{"formula": "In2GaAlO6", "sg": "#187", "case": "neutral oxygen monovacancy (next to 1 Ga and 3 In), 30 atoms per supercell", "xc": "DFT-PBEsol", "average nearest-neighbor outward relaxation at the defect site [angstrom]": -0.032, "maximum host-atom displacement [angstrom]": 0.153}
{"formula": "Sn2Si3", "sg": "#160", "case": "neutral silicon monovacancy (site 2 of 6), 30 atoms per supercell", "xc": "DFT-PBEsol", "average nearest-neighbor outward relaxation at the defect site [angstrom]": -0.386, "maximum host-atom displacement [angstrom]": 0.491}
{"formula": "BeSO4", "sg": "#82", "case": "neutral beryllium monovacancy, 30 atoms per supercell", "xc": "DFT-PBEsol", "average nearest-neighbor outward relaxation at the defect site [angstrom]": 0.010, "maximum host-atom displacement [angstrom]": 0.378}
{"formula": "SrFe2HfO6", "sg": "#146", "case": "neutral strontium monovacancy, 40 atoms per supercell", "xc": "DFT (r2SCAN)", "average nearest-neighbor outward relaxation at the defect site [angstrom]": 0.033, "maximum host-atom displacement [angstrom]": 0.279}